Simulation summary

montroydite (HgO) (space group Pnma), N_O defect, 1/16 substitution by MACE-MPA-0+D3(BJ) (machine-learned potential) => substitutional energy 3.64 eV
AuInSn (space group R-3m), (0001) facet, film thickness 15.3 Å by PBE+D3(BJ) => electron work function 4.06 eV